Simulation summary

an O vacancy with added Cl near the interface of orthorhombic Hf0.5Zr0.5O2(100) on amorphous SiO2, 0.3 Å into the orthorhombic Hf0.5Zr0.5O2 from interface 1 by TASK (remark: one site in one model; includes a wider rearrangement of the stack; the same calculation in HSE06 missed its lab check) → trap level Et(+3/+1) referenced to EV of orthorhombic Hf0.5Zr0.5O2 0.13 eV, trap level Et(+1/-1) referenced to EV of orthorhombic Hf0.5Zr0.5O2 4.22 eV
bare monoclinic HfO2(001), surface Hf atom (bonded to 5 O, and to Cl of the adsorbate; 0.8 Å below the adsorbate-free surface's top heavy atom; Hf-O 1.93 to 2.33 Å, Hf-adsorbate Cl 2.77 Å; one of 2 alike) beside reacted BCl3 (split into BCl2 (on Hf and O) and Cl (on Hf)), coverage 0.95 per nm² by PBEsol ΔSCF on r2SCAN+rVV10 geometries (remark: its lab check passed, but had no case like this; the surface is metastable, as it has a lower form; its calibration, in a metal, may not carry over; other products may be lower; less sure for a transition metal in a compound) → Hf 4f7/2 core ionization energy (relative to the vacuum level of the surface with no adsorbate, calibrated using one experimental peak) 22.04 eV
Rh(acac)(CO)2 adsorbed on Rh(111) precovered with 10.2 O per nm², 1.57 nm² cell, acac: acetylacetonate by optB88-vdW//rev-vdW-DF2 (remark: the same calculation in rev-vdW-DF2 missed its lab check on clean surfaces) → surface binding energy of the adsorbate, Eb (negative if bound) -1.40 eV
Zn single atom + V_S(top) in free-standing 1T-HfS2 monolayer by rev-vdW-DF2 on r2SCAN+rVV10 geometries (remark: not checked against measurements) → penetration barrier from above, relative to the landing site 2.07 eV, activation energy for passing through the sheet from below, starting from the landing site 1.27 eV